Simulation summary

HSE run on tetragonal LiAlS₂ [#122] finished: formation energy = -1.41 eV per atom
HSE run on tetragonal Mg₂ZrTi [#99] (remark: doubtful: it includes the strain energy of another functional's geometry) finished: formation energy = 0.03 eV per atom
r2SCAN+SOC run on monoclinic CsHgBrI₂ [#11] (remark: doubtful: it includes the strain energy of another functional's geometry) finished: formation energy = -1.17 eV per atom
GGA-PBEsol run on tetragonal Ti₂Ag₅ [#139] finished: formation energy = -0.05 eV per atom
mBEEF run on monoclinic HfSi₂O₆ [#15] (remark: doubtful: it includes the strain energy of another functional's geometry) finished: formation energy = -3.34 eV per atom
r²SCAN run on monoclinic GaAl₂Sb₃ [#9] finished: formation energy = -0.25 eV per atom
r²SCAN run on tetragonal Cr₂CoNi₅ [#139] (remark: doubtful) finished: formation energy = 0.05 eV per atom
GGA-PBEsol run on Co6SiGe3 [Cm] finished: formation energy = -0.21 eV per atom
GGA-PBEsol run on monoclinic Sr₂Na₄Se₃S [#8] finished: formation energy = -1.45 eV per atom
r2SCAN+SOC run on cubic Ra₂Sn [#225] finished: formation energy = -0.60 eV per atom
PET-MAD-S 1.6 (machine-learned potential) run on orthorhombic BaScAuS₃ [#63] finished: formation energy = -1.75 eV per atom
N12 run on Ir4P5N3 [P1] finished: formation energy = -0.18 eV per atom
r²SCAN run on La3Pt3InGaSn [Pm] finished: formation energy = -1.13 eV per atom
r²SCAN run on monoclinic PtNiSi₂ [#11] finished: formation energy = -0.59 eV per atom
HSE run on tetragonal Ag₄Cu [#129] (remark: doubtful: it includes the strain energy of another functional's geometry) finished: formation energy = 0.04 eV per atom
r²SCAN run on tetragonal FrRb₂TaTe₄ [#121] finished: formation energy = -0.97 eV per atom
WC run on hexagonal La₂AsSb [#194] (remark: doubtful: it includes the strain energy of another functional's geometry) finished: formation energy = -1.32 eV per atom
SevenNet-0 (machine-learned potential) run on Zn2PBr [I-42d] finished: formation energy = -0.49 eV per atom
PET-OMat-S (machine-learned potential) run on orthorhombic CsLu₂Br₇ [#65] finished: formation energy = -1.96 eV per atom
GGA-PBEsol run on tetragonal V₈Ir [#139] finished: formation energy = -0.23 eV per atom
SOGGA run on monoclinic Au₂Ag₈In [#12] (remark: doubtful: it includes the strain energy of another functional's geometry) finished: formation energy = -0.04 eV per atom
PET-OMAD-S (machine-learned potential) run on monoclinic NaLi₂Ca₆N₃Se₃ [#12] finished: formation energy = -1.23 eV per atom
GGA-PBEsol run on MgPb3S2SeTe [I4mm] finished: formation energy = -0.61 eV per atom
GGA-PBEsol run on tetragonal Hf₄CN [#109] finished: formation energy = -1.02 eV per atom